Calculated properties

At the RS-DDH level, GeIBr2 (C2/m, no. 12) (at 6 GPa) shows a calculated energy band gap of 3.11 eV.

At the HSE06 level, NiW3B4 (Cm) shows a calculated energy band gap of 0.00 eV.

According to HSE06, La6Sn2ON (Fm-3m) has a calculated energy band gap of 0.00 eV.

At the LDA (VWN) level, Ga4SnSb2Se (I-42m, no. 121) shows a calculated energy band gap of 0.00 eV.

When unstrained ZnTiO3 (R-3) is measured, the band gap is 3.1 eV. At the HSE06 level, LiNbO3-type zinc metatitanate (R3c, no. 161) (uniaxially strained by -4.5% along [0001], zero transverse strain) shows a calculated energy band gap of 4.61 eV.

In experiments on Mg0.5Zn0.5O (alloy), the band gap is 4.5 eV (film). According to r²SCAN0, ordered Mg0.5Zn0.5O (R-3m, no. 166) has a calculated energy band gap of 5.68 eV.

At the HSE12 level, CaCu4P2 (R-3m, no. 166) shows a calculated energy band gap of 0.00 eV.

At the HISS level, Pd2AgAu (P2/m, no. 10) shows a calculated energy band gap of 0.00 eV.